Calculated properties

[DFT-r2SCAN] TiCoAl(001) slab in Cmcm, thickness t = 4.0 Å: surface energy per unit area = 2.12 J/m²
[BEEF-vdW] Hf4C2AsS(11-20) slab in P-6m2, thickness t = 8.4 Å (remark: doubtful: it includes the strain energy of another functional's geometry): surface energy per unit area = 2.28 J/m²
[SG4] BaPtZn3(100) slab in I4mm, thickness t = 8.8 Å (remark: doubtful: it includes the strain energy of another functional's geometry): surface energy per unit area = 0.66 J/m²
[r2SCAN+D3(BJ)] Y2InN(001) slab in Cmcm, thickness t = 4.8 Å: surface energy per unit area = 1.19 J/m²